First-principles data

CrCo3, (0001) surface slab, ~8 Å thick, outermost Co replaced by Ir | PBEsol+SOC | workfunction: 5.5 eV
La5ScZn4, (110) film, about 8 Å thick, with Cd for the outermost Zn | r2SCAN | workfunction: 3.4 eV
GeSbTe3 (R3m, rhombohedral), 2D form, 1 layer thick | r2SCAN+rVV10 (remark: doubtful) | workfunction: 5.0 eV
Ti3WIr2(101) slab (P4/mmm, tetragonal), 8.8-Å-thick slab | rev-vdW-DF2 | workfunction: 4.3 eV
VMo, (001) surface slab, t_film ≈ 12 Å, surface ∥ parent {100}_cubic, outermost Mo → W | r2SCAN | workfunction: 4.3 eV
Rh3Pd(110) slab (P4/mmm, tetragonal), 7.6-Å-thick slab | HISS | workfunction: 5.3 eV
NbW2S5Te, neutral sulfur vacancy defect (site 4 of 5) in a sheet, calculated in a cell of 27 atoms | r2SCAN (remark: doubtful) | workfunction: 5.0 eV
CoPtSe4, 2D form | PBEsol | workfunction: 5.4 eV
SrLaZn2Si2(11-20) slab (P-3m1, trigonal), 10.5-Å-thick slab | r2SCAN | workfunction: 3.4 eV
Y3Te2Se(110) slab (I4/mmm, tetragonal), 5.9-Å-thick slab | HSE06 | workfunction: 3.2 eV
AgSeO3 (P21/m, monoclinic), 2D form, 1 layer thick | optB86b-vdW | workfunction: 6.0 eV
MnFeGe(010) slab (Pmmn, orthorhombic), 7.5-Å-thick slab | PBEsol | workfunction: 4.6 eV
TiTa2NbC4 (P4mm), (110) surface, 6.6 Å film | r2SCAN (remark: doubtful) | workfunction: 3.4 eV
Co5Pt6Cu(010) slab (Cmmm, orthorhombic), 11.4-Å-thick slab | r2SCAN | workfunction: 5.1 eV
Au5Ag2(001) slab (C2/c, monoclinic), 7.5-Å-thick slab | rev-vdW-DF2 | workfunction: 5.0 eV
Zr5Ru4Ni(110) slab (P4/mmm, tetragonal), 6.8-Å-thick slab | LDA | workfunction: 4.0 eV
IrPTe(100) slab (Pmn21, orthorhombic), 9.6-Å-thick slab | WC | workfunction: 4.9 eV
HfNbSn(100) slab (I4/mmm, tetragonal), 4.0-Å-thick slab | HSE06 | workfunction: 4.1 eV
Mg2GaGe(010) slab (P21/m, monoclinic), 4.0-Å-thick slab | AM05 | workfunction: 3.7 eV
AlB2P2As(100) slab (I-4m2, tetragonal), 5.2-Å-thick slab | MVS (remark: doubtful: the cell's symmetry or starting geometry may have kept it from a lower structure) | workfunction: 5.4 eV
orthorhombic NiGe(010) slab (Pnma, orthorhombic), 5.1-Å-thick slab | r2SCAN | workfunction: 4.5 eV
Sc3O (P6322), (11-20) surface, 5.6 Å film | PBEsol | workfunction: 3.0 eV
Ti3Ga(111) slab (Pm-3m, cubic), 9.2-Å-thick slab | SG4 | workfunction: 4.3 eV
FeSb2 (Pnnm), (001) surface, 6.2 Å film | PBEsol (remark: doubtful) | workfunction: 4.3 eV